Relaxed structures from a DFT study of Cu(P(CH3)3)(acac) adsorbed on Al-terminated θ-CuAl2(001) precovered with 21.9 Cu per nm²

They can include metastable forms and reference structures, such as a clean host or a free molecule. Learned potentials proposed many of the starting structures, and made any amorphous part.

A slab (Al80C8Cu71H16O2P), relaxed in rev-vdW-DF2 with the first 60 atoms held:
178
Lattice="13.5152 0 0 0 13.5152 0 0 0 27.5" pbc="T T F"
Al 2.275 0.068 6
Al 5.474 0.428 6
Al 13.447 2.275 6
Al 3.131 2.635 6
Al 7.681 2.771 6
Al 10.88 3.131 6
Al 5.338 4.978 6
Al 8.537 5.338 6
Al 13.087 5.474 6
Al 2.771 5.834 6
Al 10.744 7.681 6
Al 0.428 8.041 6
Al 4.978 8.177 6
Al 8.177 8.537 6
Al 2.635 10.384 6
Al 5.834 10.744 6
Al 10.384 10.88 6
Al 0.068 11.24 6
Al 8.041 13.087 6
Al 11.24 13.447 6
Cu 0 0 7.218
Cu 9.461 1.352 7.218
Cu 5.406 2.703 7.218
Cu 1.352 4.055 7.218
Cu 10.812 5.406 7.218
Cu 6.758 6.758 7.218
Cu 2.703 8.109 7.218
Cu 12.164 9.461 7.218
Cu 8.109 10.812 7.218
Cu 4.055 12.164 7.218
Al 3.987 0.924 8.435
Al 7.186 1.284 8.435
Al 11.736 1.419 8.435
Al 1.419 1.779 8.435
Al 9.393 3.627 8.435
Al 12.591 3.987 8.435
Al 3.627 4.122 8.435
Al 6.826 4.482 8.435
Al 1.284 6.33 8.435
Al 4.482 6.69 8.435
Al 9.033 6.826 8.435
Al 12.232 7.186 8.435
Al 6.69 9.033 8.435
Al 9.889 9.393 8.435
Al 0.924 9.529 8.435
Al 4.122 9.889 8.435
Al 12.096 11.736 8.435
Al 1.779 12.096 8.435
Al 6.33 12.232 8.435
Al 9.529 12.591 8.435
Cu 0 0 9.653
Cu 9.461 1.352 9.653
Cu 5.406 2.703 9.653
Cu 1.352 4.055 9.653
Cu 10.812 5.406 9.653
Cu 6.758 6.758 9.653
Cu 2.703 8.109 9.653
Cu 12.164 9.461 9.653
Cu 8.109 10.812 9.653
Cu 4.055 12.164 9.653
Al 11.229 13.4 10.629
Al 2.771 5.835 10.679
Al 0.436 8.068 10.714
Al 4.952 8.116 10.71
Al 5.832 10.781 10.7
Al 2.246 13.509 10.697
Al 5.488 0.448 10.817
Al 3.213 2.704 10.762
Al 7.695 2.717 10.792
Al 5.516 4.942 10.799
Al 13.09 5.355 10.78
Al 8.592 5.475 10.821
Al 2.561 10.415 10.799
Al 8.022 13.046 10.846
Al 13.486 2.253 10.928
Al 10.841 3.167 10.915
Al 10.757 7.686 10.932
Al 8.149 8.525 10.944
Al 10.347 10.801 10.918
Al 13.501 11.243 10.909
Cu 2.664 8.152 12.094
Cu 4.039 12.153 12.1
Cu 9.387 1.229 12.183
Cu 1.46 3.948 12.199
Cu 10.835 5.481 12.246
Cu 12.16 9.403 12.244
Cu 7.978 10.747 12.224
Cu 0.053 13.459 12.249
Cu 5.466 2.803 12.268
Cu 6.644 6.823 12.289
Cu 2.476 1.353 12.628
Cu 3.996 5.252 12.647
Cu 13.097 6.899 12.633
Cu 7.656 4.236 12.706
Cu 5.585 9.378 12.655
Cu 10.986 12.562 12.845
Al 11.702 1.518 12.976
Al 4.762 0.643 13.453
Al 1.86 6.149 13.527
Al 3.293 10.154 13.492
Al 12.811 4.579 13.569
Al 8.767 6.295 13.609
Al 0.734 8.886 13.629
Al 10.08 10.127 13.607
Al 2.015 12.659 13.638
Al 7.512 1.905 13.729
Al 6.004 11.585 13.663
Al 8.558 12.754 13.675
Al 10.043 3.607 13.825
Al 4.495 7.478 13.754
Al 12.982 11.34 13.773
Al 0.646 2.122 13.882
Al 3.35 3.288 13.904
Al 7.521 8.781 13.907
Al 11.247 7.556 13.958
Al 5.834 5.053 14.215
Cu 9.989 1.114 14.838
Cu 12.678 0.191 14.96
Cu 5.483 2.497 15.126
Cu 0.162 6.744 15.134
Cu 6.349 0.053 15.158
Cu 3.091 1.08 15.203
Cu 12.15 2.647 15.177
Cu 7.896 4.087 15.177
Cu 4.934 9.584 15.207
Cu 1.656 10.695 15.204
Cu 3.999 12.106 15.199
Cu 10.709 12.116 15.233
Cu 1.134 4.357 15.346
Cu 3.488 5.567 15.308
Cu 2.563 8.164 15.266
Cu 9.346 8.14 15.384
Cu 8.811 10.515 15.801
Cu 9.83 5.752 15.857
Cu 7.422 6.472 15.871
Cu 11.215 9.761 15.871
Cu 12.153 4.952 15.978
Cu 0.039 9.023 16.047
Cu 1.382 13.036 16.007
Cu 5.101 7.239 16.114
Cu 6.491 11.304 16.103
Cu 8.517 12.901 16.112
Cu 7.835 1.794 16.203
Cu 1.008 1.979 16.24
Cu 12.965 11.48 16.201
Cu 3.28 3.311 16.299
Cu 10.041 3.329 16.283
Cu 7.017 8.871 16.305
Cu 11.649 7.387 16.357
Cu 5.632 4.667 16.565
Cu 8.25 4.832 17.561
H 4.979 1.03 18.233
H 10.896 1.023 18.297
O 9.496 3.186 18.345
O 6.515 3.844 18.341
C 7.603 1.692 18.408
C 8.997 2.008 18.492
C 6.475 2.571 18.491
H 8.933 8.485 18.539
H 7.363 0.648 18.627
H 4.333 2.652 18.653
H 9.547 13.422 18.69
C 5.152 1.94 18.829
C 9.961 0.911 18.862
H 11.151 6.648 18.904
H 7.321 8.104 19.198
P 8.799 6.178 19.277
C 8.402 7.961 19.349
H 10.916 5.088 19.727
C 10.581 6.135 19.695
H 10.198 1.009 19.936
H 5.143 1.651 19.894
H 8.697 8.392 20.319
H 6.919 5.57 20.691
H 10.778 6.625 20.66
C 8.012 5.526 20.801
H 8.3 4.473 20.927
H 8.318 6.098 21.69

A slab (Al80C8Cu71H16O2P), relaxed in rev-vdW-DF2 with the first 60 atoms held:
178
Lattice="13.5152 0 0 0 13.5152 0 0 0 27.5" pbc="T T F"
Al 2.275 0.068 6
Al 5.474 0.428 6
Al 13.447 2.275 6
Al 3.131 2.635 6
Al 7.681 2.771 6
Al 10.88 3.131 6
Al 5.338 4.978 6
Al 8.537 5.338 6
Al 13.087 5.474 6
Al 2.771 5.834 6
Al 10.744 7.681 6
Al 0.428 8.041 6
Al 4.978 8.177 6
Al 8.177 8.537 6
Al 2.635 10.384 6
Al 5.834 10.744 6
Al 10.384 10.88 6
Al 0.068 11.24 6
Al 8.041 13.087 6
Al 11.24 13.447 6
Cu 0 0 7.218
Cu 9.461 1.352 7.218
Cu 5.406 2.703 7.218
Cu 1.352 4.055 7.218
Cu 10.812 5.406 7.218
Cu 6.758 6.758 7.218
Cu 2.703 8.109 7.218
Cu 12.164 9.461 7.218
Cu 8.109 10.812 7.218
Cu 4.055 12.164 7.218
Al 3.987 0.924 8.435
Al 7.186 1.284 8.435
Al 11.736 1.419 8.435
Al 1.419 1.779 8.435
Al 9.393 3.627 8.435
Al 12.591 3.987 8.435
Al 3.627 4.122 8.435
Al 6.826 4.482 8.435
Al 1.284 6.33 8.435
Al 4.482 6.69 8.435
Al 9.033 6.826 8.435
Al 12.232 7.186 8.435
Al 6.69 9.033 8.435
Al 9.889 9.393 8.435
Al 0.924 9.529 8.435
Al 4.122 9.889 8.435
Al 12.096 11.736 8.435
Al 1.779 12.096 8.435
Al 6.33 12.232 8.435
Al 9.529 12.591 8.435
Cu 0 0 9.653
Cu 9.461 1.352 9.653
Cu 5.406 2.703 9.653
Cu 1.352 4.055 9.653
Cu 10.812 5.406 9.653
Cu 6.758 6.758 9.653
Cu 2.703 8.109 9.653
Cu 12.164 9.461 9.653
Cu 8.109 10.812 9.653
Cu 4.055 12.164 9.653
Al 3.131 2.576 10.587
Al 13.102 5.496 10.649
Al 4.995 8.23 10.605
Al 11.214 13.398 10.642
Al 5.407 4.971 10.687
Al 8.526 5.42 10.73
Al 2.782 5.84 10.676
Al 7.622 2.693 10.768
Al 0.485 8.094 10.826
Al 2.608 10.418 10.816
Al 5.865 10.862 10.78
Al 2.212 13.459 10.772
Al 5.49 0.44 10.853
Al 0.013 2.238 10.926
Al 10.371 10.786 10.932
Al 0.018 11.198 10.895
Al 8.062 13.063 10.886
Al 10.736 3.18 10.977
Al 10.763 7.654 10.966
Al 8.174 8.538 10.953
Cu 2.868 8.217 12.131
Cu 4.064 12.225 12.135
Cu 9.346 1.304 12.243
Cu 5.264 2.708 12.15
Cu 1.688 3.869 12.25
Cu 6.557 6.942 12.221
Cu 8.034 10.796 12.239
Cu 0 13.389 12.227
Cu 10.785 5.438 12.253
Cu 12.179 9.326 12.281
Cu 2.753 1.432 12.645
Cu 8.542 3.935 12.617
Cu 4.102 5.336 12.653
Cu 13.052 6.745 12.715
Cu 5.413 9.342 12.687
Cu 10.892 12.537 12.859
Al 11.722 1.464 12.963
Al 12.795 4.073 12.992
Al 1.934 6.219 13.388
Al 8.757 6.415 13.401
Al 6.302 4.697 13.51
Al 4.839 0.647 13.624
Al 7.333 1.949 13.638
Al 0.783 8.854 13.601
Al 10.071 10.035 13.629
Al 3.264 10.251 13.553
Al 2.041 12.722 13.623
Al 12.944 11.285 13.737
Al 6.024 11.579 13.689
Al 8.539 12.83 13.772
Al 7.449 8.883 13.887
Al 3.593 3.402 14.04
Al 4.635 7.326 13.998
Al 0.849 1.77 14.058
Al 10.246 3.589 14.194
Al 11.355 7.539 14.192
Cu 1.055 4.234 14.742
Cu 12.618 0.069 14.85
Cu 10.217 1.011 15.001
Cu 12.302 2.618 15.096
Cu 12.137 5.136 15.122
Cu 6.477 0.061 15.24
Cu 0.446 6.794 15.219
Cu 4.931 9.647 15.236
Cu 1.596 10.809 15.21
Cu 10.691 11.97 15.241
Cu 4.025 12.19 15.247
Cu 3.101 1.235 15.319
Cu 7.862 4.061 15.254
Cu 9.247 8.069 15.346
Cu 2.599 8.417 15.323
Cu 5.573 2.486 15.427
Cu 7.131 6.51 15.36
Cu 9.72 5.688 15.605
Cu 5.133 4.953 15.665
Cu 2.863 5.946 15.706
Cu 8.803 10.444 15.845
Cu 11.186 9.605 15.925
Cu 8.084 1.771 16.041
Cu 0.028 9.042 16.022
Cu 1.313 13.191 15.952
Cu 6.531 11.297 16.135
Cu 12.929 11.457 16.194
Cu 8.608 12.867 16.241
Cu 3.08 3.554 16.348
Cu 4.894 7.378 16.334
Cu 6.973 8.817 16.316
Cu 0.976 2.18 16.465
Cu 10.069 3.284 16.533
Cu 11.749 7.194 16.553
Cu 0.89 4.994 17.023
H 12.298 0.646 17.839
O 13.233 3.114 17.799
O 11.845 5.79 18.047
C 12.101 2.737 18.27
H 9.369 6.541 18.381
C 10.967 3.595 18.478
C 10.903 5.035 18.453
H 1.467 8.209 18.599
C 11.976 1.292 18.672
H 3.78 6.433 18.77
H 10.955 1.015 18.964
H 10.154 3.123 19.038
C 9.663 5.69 19.014
P 1.444 5.822 19.025
H 8.817 4.997 19.109
H 13.389 7.663 19.181
C 0.958 7.56 19.328
H 3.614 4.798 19.441
H 12.662 1.103 19.515
C 3.217 5.822 19.491
H 9.91 6.096 20.011
H 13.096 4.963 20.318
H 1.229 7.871 20.348
H 0.982 3.865 20.384
C 0.672 4.918 20.422
H 3.356 6.225 20.506
H 0.97 5.355 21.387

A slab (Al80C8Cu71H16O2P), relaxed in rev-vdW-DF2 with the first 60 atoms held:
178
Lattice="13.5152 0 0 0 13.5152 0 0 0 27.5" pbc="T T F"
Al 2.275 0.068 6
Al 5.474 0.428 6
Al 13.447 2.275 6
Al 3.131 2.635 6
Al 7.681 2.771 6
Al 10.88 3.131 6
Al 5.338 4.978 6
Al 8.537 5.338 6
Al 13.087 5.474 6
Al 2.771 5.834 6
Al 10.744 7.681 6
Al 0.428 8.041 6
Al 4.978 8.177 6
Al 8.177 8.537 6
Al 2.635 10.384 6
Al 5.834 10.744 6
Al 10.384 10.88 6
Al 0.068 11.24 6
Al 8.041 13.087 6
Al 11.24 13.447 6
Cu 0 0 7.218
Cu 9.461 1.352 7.218
Cu 5.406 2.703 7.218
Cu 1.352 4.055 7.218
Cu 10.812 5.406 7.218
Cu 6.758 6.758 7.218
Cu 2.703 8.109 7.218
Cu 12.164 9.461 7.218
Cu 8.109 10.812 7.218
Cu 4.055 12.164 7.218
Al 3.987 0.924 8.435
Al 7.186 1.284 8.435
Al 11.736 1.419 8.435
Al 1.419 1.779 8.435
Al 9.393 3.627 8.435
Al 12.591 3.987 8.435
Al 3.627 4.122 8.435
Al 6.826 4.482 8.435
Al 1.284 6.33 8.435
Al 4.482 6.69 8.435
Al 9.033 6.826 8.435
Al 12.232 7.186 8.435
Al 6.69 9.033 8.435
Al 9.889 9.393 8.435
Al 0.924 9.529 8.435
Al 4.122 9.889 8.435
Al 12.096 11.736 8.435
Al 1.779 12.096 8.435
Al 6.33 12.232 8.435
Al 9.529 12.591 8.435
Cu 0 0 9.653
Cu 9.461 1.352 9.653
Cu 5.406 2.703 9.653
Cu 1.352 4.055 9.653
Cu 10.812 5.406 9.653
Cu 6.758 6.758 9.653
Cu 2.703 8.109 9.653
Cu 12.164 9.461 9.653
Cu 8.109 10.812 9.653
Cu 4.055 12.164 9.653
Al 2.284 0.132 10.596
Al 11.218 13.389 10.609
Al 7.716 2.772 10.742
Al 2.784 5.835 10.685
Al 0.426 8.044 10.705
Al 4.961 8.135 10.688
Al 5.822 10.799 10.737
Al 5.522 0.477 10.787
Al 5.488 4.986 10.805
Al 13.086 5.354 10.777
Al 8.611 5.534 10.83
Al 2.568 10.396 10.756
Al 13.468 2.281 10.878
Al 3.228 2.683 10.944
Al 10.827 3.18 10.871
Al 10.752 7.684 10.931
Al 8.14 8.548 10.941
Al 10.34 10.803 10.913
Al 13.47 11.232 10.912
Al 8.041 13.038 10.857
Cu 2.682 8.11 12.051
Cu 4.104 12.267 12.097
Cu 9.374 1.241 12.167
Cu 5.526 2.864 12.241
Cu 1.428 3.94 12.233
Cu 7.996 10.748 12.226
Cu 13.513 13.513 12.214
Cu 10.83 5.485 12.251
Cu 6.754 6.821 12.291
Cu 12.128 9.386 12.253
Cu 3.873 4.973 12.638
Cu 13.055 6.891 12.625
Cu 5.79 9.257 12.614
Cu 7.754 4.237 12.695
Cu 2.543 0.848 12.848
Al 1.77 11.913 12.85
Cu 10.98 12.578 12.827
Al 11.692 1.592 12.885
Al 4.943 0.713 13.448
Al 3.493 9.991 13.433
Al 1.832 6.156 13.455
Al 0.789 8.888 13.504
Al 12.787 4.572 13.575
Al 4.54 7.35 13.634
Al 10.05 10.134 13.608
Al 7.487 1.905 13.651
Al 8.811 6.261 13.714
Al 6.028 11.531 13.659
Al 8.552 12.747 13.695
Al 0.684 2.026 13.842
Al 10.03 3.585 13.771
Al 3.342 3.029 13.919
Al 12.829 11.221 13.923
Al 11.256 7.588 13.994
Al 7.603 8.79 14.031
Al 5.861 4.979 14.053
Cu 3.813 12.171 14.738
Cu 12.513 0.165 14.762
Cu 10.061 1.048 14.791
Cu 1.377 13.159 14.926
Cu 12.193 2.63 15.129
Cu 0.162 6.654 15.116
Cu 2.614 8.137 15.127
Cu 5.112 9.513 15.13
Cu 1.712 10.687 15.073
Cu 6.449 0.027 15.177
Cu 1.155 4.213 15.239
Cu 3.436 5.58 15.215
Cu 10.677 12.063 15.22
Cu 5.613 2.487 15.319
Cu 7.857 4.064 15.252
Cu 3.447 1.05 15.421
Cu 9.37 8.032 15.528
Cu 0.042 8.998 15.847
Cu 11.256 9.719 15.824
Cu 7.395 6.422 15.883
Cu 8.882 10.436 15.899
Cu 12.116 4.901 15.992
Cu 9.782 5.64 16.003
Cu 8.008 1.766 16.083
Cu 5.076 7.229 16.058
Cu 6.604 11.25 16.072
Cu 1.061 1.827 16.233
Cu 10.047 3.225 16.187
Cu 8.575 12.874 16.182
Cu 3.347 3.385 16.293
Cu 12.989 11.584 16.281
Cu 5.524 4.756 16.399
Cu 11.658 7.323 16.38
Cu 7.067 8.801 16.426
Cu 2.749 12.861 17.005
O 0.902 0.611 17.91
H 12.052 1.632 17.887
H 6.259 0.561 18.128
O 2.05 11.304 18.072
C 13.359 13.478 18.223
C 13.284 12.052 18.35
H 4.268 2.63 18.372
H 11.203 0.158 18.454
C 12.121 0.754 18.547
C 0.866 11.115 18.466
P 3.931 0.25 18.742
H 1.23 9.017 18.753
H 12.346 11.695 18.783
H 5.985 12.466 18.823
C 5.735 0.017 18.928
C 3.722 2.031 19.123
H 2.654 2.29 19.082
H 13.046 9.51 19.086
C 0.586 9.806 19.164
H 12.203 1.121 19.585
H 6.079 0.381 19.909
H 4.123 2.271 20.12
H 0.831 9.921 20.234
H 3.452 11.911 20.242
C 3.29 12.996 20.283
H 2.209 13.182 20.357
H 3.795 13.416 21.166

A slab (Al80C8Cu71H16O2P), relaxed in rev-vdW-DF2 with the first 60 atoms held:
178
Lattice="13.5152 0 0 0 13.5152 0 0 0 27.5" pbc="T T F"
Al 2.275 0.068 6
Al 5.474 0.428 6
Al 13.447 2.275 6
Al 3.131 2.635 6
Al 7.681 2.771 6
Al 10.88 3.131 6
Al 5.338 4.978 6
Al 8.537 5.338 6
Al 13.087 5.474 6
Al 2.771 5.834 6
Al 10.744 7.681 6
Al 0.428 8.041 6
Al 4.978 8.177 6
Al 8.177 8.537 6
Al 2.635 10.384 6
Al 5.834 10.744 6
Al 10.384 10.88 6
Al 0.068 11.24 6
Al 8.041 13.087 6
Al 11.24 13.447 6
Cu 0 0 7.218
Cu 9.461 1.352 7.218
Cu 5.406 2.703 7.218
Cu 1.352 4.055 7.218
Cu 10.812 5.406 7.218
Cu 6.758 6.758 7.218
Cu 2.703 8.109 7.218
Cu 12.164 9.461 7.218
Cu 8.109 10.812 7.218
Cu 4.055 12.164 7.218
Al 3.987 0.924 8.435
Al 7.186 1.284 8.435
Al 11.736 1.419 8.435
Al 1.419 1.779 8.435
Al 9.393 3.627 8.435
Al 12.591 3.987 8.435
Al 3.627 4.122 8.435
Al 6.826 4.482 8.435
Al 1.284 6.33 8.435
Al 4.482 6.69 8.435
Al 9.033 6.826 8.435
Al 12.232 7.186 8.435
Al 6.69 9.033 8.435
Al 9.889 9.393 8.435
Al 0.924 9.529 8.435
Al 4.122 9.889 8.435
Al 12.096 11.736 8.435
Al 1.779 12.096 8.435
Al 6.33 12.232 8.435
Al 9.529 12.591 8.435
Cu 0 0 9.653
Cu 9.461 1.352 9.653
Cu 5.406 2.703 9.653
Cu 1.352 4.055 9.653
Cu 10.812 5.406 9.653
Cu 6.758 6.758 9.653
Cu 2.703 8.109 9.653
Cu 12.164 9.461 9.653
Cu 8.109 10.812 9.653
Cu 4.055 12.164 9.653
Al 11.216 13.367 10.635
Al 2.247 0.009 10.662
Al 3.161 2.703 10.741
Al 5.409 4.964 10.721
Al 8.542 5.361 10.657
Al 2.721 5.865 10.695
Al 0.44 8.032 10.685
Al 4.965 8.151 10.697
Al 5.489 0.449 10.84
Al 13.048 5.271 10.823
Al 2.602 10.429 10.822
Al 5.836 10.831 10.755
Al 0.022 2.245 10.912
Al 7.69 2.763 10.894
Al 10.875 3.104 10.866
Al 8.109 8.566 10.941
Al 10.364 10.791 10.943
Al 0.03 11.221 10.871
Al 8.037 13.059 10.874
Al 10.824 7.648 10.97
Cu 2.711 8.193 12.087
Cu 4.043 12.256 12.124
Cu 9.406 1.241 12.226
Cu 5.355 2.704 12.162
Cu 10.768 5.329 12.236
Cu 6.657 6.72 12.221
Cu 12.227 9.402 12.224
Cu 8.048 10.798 12.224
Cu 0.126 13.404 12.226
Cu 1.458 3.969 12.281
Cu 2.758 1.225 12.63
Cu 3.922 5.088 12.598
Cu 13.085 6.874 12.577
Cu 5.817 9.271 12.627
Al 11.818 1.455 12.895
Cu 8.213 4.59 12.877
Cu 10.988 12.567 12.897
Al 9.014 7.023 13.041
Al 1.924 6.266 13.496
Al 3.447 10.154 13.467
Al 4.909 0.613 13.626
Al 7.379 2.005 13.585
Al 0.805 8.878 13.605
Al 10.165 10.141 13.649
Al 6.025 11.57 13.623
Al 12.698 4.643 13.741
Al 4.66 7.367 13.67
Al 13.041 11.297 13.732
Al 2.058 12.629 13.699
Al 8.583 12.788 13.739
Al 10.055 3.257 13.835
Al 5.951 4.655 13.837
Al 0.839 1.94 13.904
Al 3.538 3.123 13.971
Al 11.469 7.723 14.094
Al 7.617 9.168 14.178
Cu 12.805 0.077 14.861
Cu 10.3 0.868 14.918
Cu 1.395 4.23 14.923
Cu 9.987 5.534 14.854
Cu 12.232 2.569 15.045
Cu 7.345 6.488 14.975
Cu 0.078 6.704 14.99
Cu 3.691 5.481 15.08
Cu 2.753 8.215 15.193
Cu 5.093 9.509 15.157
Cu 1.775 10.649 15.22
Cu 4.088 12.06 15.234
Cu 6.539 13.448 15.228
Cu 3.15 1.072 15.337
Cu 7.904 3.983 15.288
Cu 10.874 11.931 15.295
Cu 9.401 7.948 15.392
Cu 5.639 2.335 15.497
Cu 8.147 1.648 15.943
Cu 11.379 9.541 15.932
Cu 9.038 10.328 16.022
Cu 6.729 11.126 16.025
Cu 1.436 13.02 16.047
Cu 5.144 7.193 16.084
Cu 0.23 8.87 16.074
Cu 13.107 11.329 16.192
Cu 8.71 12.759 16.197
Cu 1.034 2.049 16.341
Cu 10.104 3.214 16.285
Cu 5.697 4.732 16.266
Cu 12.949 4.731 16.306
Cu 3.389 3.377 16.354
Cu 11.585 7.073 16.425
Cu 7.125 8.64 16.43
Cu 1.858 6.165 16.524
O 13.127 3.062 17.648
H 12.292 0.523 17.8
O 11.708 5.568 17.83
H 9.153 6.22 17.994
C 12.043 2.608 18.18
C 10.745 4.813 18.25
C 10.851 3.392 18.334
C 12.053 1.187 18.651
C 9.505 5.497 18.747
P 1.965 6.518 18.708
H 3.486 8.406 18.815
H 10.034 2.895 18.862
H 8.697 4.79 18.973
H 4.354 6.859 18.967
H 0.549 8.467 18.998
H 11.097 0.877 19.088
H 13.164 6.955 19.268
C 3.457 7.411 19.284
H 12.859 1.06 19.392
H 2.862 4.373 19.401
H 1.083 4.389 19.459
C 0.598 7.472 19.464
C 1.986 4.972 19.691
H 9.759 6.067 19.657
H 3.459 7.519 20.38
H 0.748 7.583 20.55
H 2.028 5.184 20.77
